Calculations on NaCl-type SrPo with HSEsol yield a total magnetic moment per atom of 0.00 Bohr magnetons per atom.

Calculations on YRhIn (space group Pnma) with DFT-r2SCAN yield a total magnetic moment per atom of 0.00 Bohr magnetons per atom.

Calculations on olivine MnNaPO4 with DFT-HSE06 yield a total magnetic moment per atom of 0.00 Bohr magnetons per atom.

Calculations on orthorhombic SnAg2Li2Te4 (space group Ccce) with DFT-r2SCAN yield a total magnetic moment per atom of 0.00 Bohr magnetons per atom.

Calculations on monoclinic (NH4)2B4O7·H2O (space group Cc) with r2SCAN+rVV10 yield a total magnetic moment per atom of 0.00 Bohr magnetons per atom.

Calculations on triclinic Cs2C7N10 (space group P1) with DFT-r2SCAN yield a total magnetic moment per atom of 0.00 Bohr magnetons per atom.

Calculations on tetragonal NiMgK2F6 (space group P4/mmm) with r2SCAN+rVV10 yield a total magnetic moment per atom of 0.00 Bohr magnetons per atom.

Calculations on W3O8Cl2 (space group P6) with DFT-r2SCAN yield a total magnetic moment per atom of 0.00 Bohr magnetons per atom.

Calculations on orthorhombic Cr2CuLiS4 (space group Imma) with DFT-r2SCAN (remark: the magnetic order is undecided) yield a total magnetic moment per atom of 0.75 Bohr magnetons per atom.

With r2SCAN+rVV10, we obtain for monoclinic LiAs2F7 (space group Cm) a total magnetic moment per atom of 0.00 Bohr magnetons per atom.

With DFT-PBE, we obtain for tetragonal Au2LaGe2 (space group I4/mmm) a total magnetic moment per atom of 0.00 Bohr magnetons per atom.

With DFT-r2SCAN, we obtain for Y2UN3 (space group Immm) a total magnetic moment per atom of 0.00 Bohr magnetons per atom.

With DFT-r2SCAN, we obtain for cubic GaAgCs2F6 (space group Fm-3m) a total magnetic moment per atom of 0.00 Bohr magnetons per atom.

With HSEsol, we obtain for cubic AgLi3I4 (space group P-43m) a total magnetic moment per atom of 0.00 Bohr magnetons per atom.

Calculations on orthorhombic CoTa3Ge (space group Pmc21) with DFT-PBE yield a total magnetic moment per atom of 0.00 Bohr magnetons per atom.

Calculations on V2O3(OH) (space group Pmc21) with r2SCAN+U+rVV10 yield a total magnetic moment per atom of 0.43 Bohr magnetons per atom.

Calculations on GdNiIn2 (space group Cmcm) with DFT-r2SCAN yield a total magnetic moment per atom of 1.84 Bohr magnetons per atom.

Calculations on tetragonal Ni3VMg2Sb3 (space group I-4m2) with DFT-PBE yield a total magnetic moment per atom of 0.00 Bohr magnetons per atom.

With r2SCAN+U, we obtain for orthorhombic FeI2 (space group Pnnm) a total magnetic moment per atom of 0.00 Bohr magnetons per atom.

Calculations on LiEuTe (space group Pnma) with DFT-PBE yield a total magnetic moment per atom of 2.67 Bohr magnetons per atom.

Calculations on Zr4PtSi4 (space group Amm2) with DFT-r2SCAN yield a total magnetic moment per atom of 0.00 Bohr magnetons per atom.

Calculations on monoclinic Cu2O3 (space group P21/m) with r2SCAN+rVV10 yield a total magnetic moment per atom of 0.00 Bohr magnetons per atom.

Calculations on Sr3Fe2RhO9 (space group P4/mmm) with DFT-r2SCAN yield a total magnetic moment per atom of 0.63 Bohr magnetons per atom.

Calculations on hexagonal Al9Ni2Nb2Hf6 (space group P-6m2) with DFT-r2SCAN yield a total magnetic moment per atom of 0.12 Bohr magnetons per atom.

With DFT-r2SCAN, we obtain for tetragonal Ru8SrNaO16 (space group P4/m) a total magnetic moment per atom of 0.10 Bohr magnetons per atom.

With DFT-r2SCAN, we obtain for tetragonal TaBaN2 (space group P4/nmm) a total magnetic moment per atom of 0.11 Bohr magnetons per atom.

With DFT-r2SCAN, we obtain for orthorhombic Nb2LiO4 (space group Pnnm) a total magnetic moment per atom of 0.00 Bohr magnetons per atom.

Calculations on Sc2ZnS4 thiospinel with HSE06+D3 yield a total magnetic moment per atom of 0.00 Bohr magnetons per atom.

Calculations on trigonal Mn5SrO6 (space group P31m) with r2SCAN+U yield a total magnetic moment per atom of 0.00 Bohr magnetons per atom.

Calculations on RbFe3O6 (space group P63/m) with r2SCAN+U (remark: the magnetic order is undecided) yield a total magnetic moment per atom of 0.30 Bohr magnetons per atom.

Calculations on tetragonal BeNaPO4 (space group I-4) with DFT-r2SCAN yield a total magnetic moment per atom of 0.00 Bohr magnetons per atom.

With DFT-PBE, we obtain for MgB7 (space group Cmmm) a total magnetic moment per atom of 0.00 Bohr magnetons per atom.